Computed values

amorphous InGaZnO4 (cooled at 3 K/ps), In atom (with a share of the trapped electrons; neighbours O at 2.13, 2.23, 2.38 and 2.46 Å; nearest metal Ga at 3.14 Å; 3.99 Å from the defect) at interstitial H (charge -1; as a hydroxyl; nearest metals Zn at 2.4 Å, Ga at 2.5 Å, In at 2.6 Å, In at 2.7 Å and Zn at 3.0 Å)
functional: HSE06 ΔSCF on r2SCAN geometries
remark: not checked against measurements; a learned potential made the glass; it may ionize in a larger cell; metals trap two of the electrons, and in HSE06 such forms are almost never as stable as charge +1; includes a lasting rearrangement of the glass; without the cell's charged background, about 0.2 eV higher per unit of positive charge
In 3d core-level shift (CLS) from the mean In binding energy in the pristine film: -0.93 eV